Computed values

GeCl₂Br₂ (C2/c), at 6 GPa by rev-vdW-DF2 -> calculated smallest direct gap 2.622 eV
SiGe2 (C2221) by HSE -> calculated smallest direct gap 1.310 eV